{"compound": "diamond cubic Si", "space_group": "Fd-3m", "system": "interstitial Hf, charge +1, spin 3/2, about Td symmetry, nucleus: Si with 4 Si at 2.35 to 2.36 Å, 6.1 Å from the atom with the most spin, mean of 24 alike", "method": "DD-PBE0 on HSE06 geometries", "spin-up minus spin-down electron count in the atom's Voronoi cell [electrons]": 0.012}
{"compound": "3C-carborundum", "space_group": "F4̄3m, no. 216", "system": "Cl-for-C substitution, 3C polytype, charge +2, spin 1/2, about Td symmetry, nucleus: Si with 4 C at 1.87 to 1.90 Å, 3.13 Å from the atom with the most spin, mean of 12 alike", "method": "r2SCAN on HSE06 geometries", "remark": "the cell is far too small for this state", "spin-up minus spin-down electron count in the atom's Voronoi cell [electrons]": 0.010}